First-principles data

Formula	Space group	Method	Result
Au₃LaSi₂	C2/m	DFT (r2SCAN)	Re(ε) at 633 nm 0.48; imaginary part of the dielectric function at 633 nm 19
KNaPtF6	P312	hybrid DFT (HSE06)	calculated minimum direct band gap 5.07 eV; calculated electronic band gap Eg with SOC included 4.80 eV; calculated min. direct gap (incl. SOC) 4.80 eV